Computed values

rhombohedral NaNCO in R3m, rhombohedral, (11-20) face, 5.2 Å thick film by GGA-PBE (remark: doubtful: it includes the strain energy of another functional's geometry) -> specific surface energy 0.20 J m⁻²